Computed values

hybrid DFT (HSE06) run on ZrNiCuAl in P-3m1, No. 164, neutral Zr-on-Cu antisite defect, 32-atom supercell, elemental reference states (remark: doubtful: it includes the strain energy of another functional's geometry) finished: formation energy = 2.88 eV
AM05 run on ScPd14Au in P4/mmm, No. 123, neutral Pd vacancy (site 2 of 5), 32-atom supercell, elemental reference states (remark: doubtful: it includes the strain energy of another functional's geometry) finished: formation energy = 1.40 eV
MS2 run on Sn3Ge7Si2 in Cm, No. 8, neutral Sn vacancy (site 2 of 3), 36-atom supercell, elemental reference states (remark: doubtful: it includes the strain energy of another functional's geometry) finished: formation energy = 2.56 eV
SevenNet-0 (machine-learned potential) run on BaSrPdAl in R3m, No. 160, neutral Al-on-Pd antisite defect, 28-atom supercell, elemental reference states finished: formation energy = 0.97 eV
hybrid DFT (HSE06) run on Ca2Pt3InGa4 in P-4m2, No. 115, neutral Ga vacancy (site 3 of 3), 30-atom supercell, elemental reference states (remark: doubtful: it includes the strain energy of another functional's geometry) finished: formation energy = 0.53 eV
PET-OMat-S (machine-learned potential) run on Sc3Cu4Si4 in C2/m, No. 12, neutral Si vacancy (3-fold site), 33-atom supercell, elemental reference states finished: formation energy = 2.48 eV
r2SCAN+SOC run on Lu5Rh3 in P6_3/mcm, No. 193, neutral Lu vacancy (3-fold site), in the rhodium-rich limit, using a cell of 32 atoms (remark: doubtful: it includes the strain energy of another functional's geometry) finished: formation energy = 1.33 eV
SevenNet-0 (machine-learned potential) run on LaIrCoSi2 in I-4m2, No. 119, neutral Si vacancy, 25-atom supercell, elemental reference states finished: formation energy = 2.58 eV
DFT (r2SCAN) run on Pd5Sn in Cmmm, No. 65, neutral Sn-on-Pd antisite defect (site 1 of 3), in the palladium-rich limit, using a cell of 36 atoms finished: formation energy = 1.85 eV
r2SCAN+D3(BJ)-ATM run on In8PAs6Sb in Fmm2, No. 42, neutral P-on-In antisite defect (next to 4 As), 32-atom supercell, elemental reference states (remark: doubtful: it includes the strain energy of another functional's geometry) finished: formation energy = 2.62 eV
MACE-MPA-0+D3(BJ) (machine-learned potential) run on In6AlAs2Sb5 in Cm, No. 8, neutral In vacancy (site 4 of 6), 42-atom supercell, elemental reference states finished: formation energy = 1.27 eV
MACE-MPA-0 (machine-learned potential) run on CaPd3Au in Imma, neutral Pd vacancy (next to 2 Au, 1 Ca and 6 Pd), 30-atom cell, from the pure elements finished: formation energy = 0.89 eV